single-layer α-In₂Se₃-structured GaInSe₃ with atomic planes Se/Ga/Se/In/Se from the bottom up, fixed-lattice homogeneous reversal starting from fourfold metal below and sixfold above, s the path length over all atoms, polar form whose fourfold metal lies below by r²SCAN+rVV10 (remark: not checked against measurements) → middle anion height relative to the mean metal height, up positive, at s = 4.48 Å -0.47 Å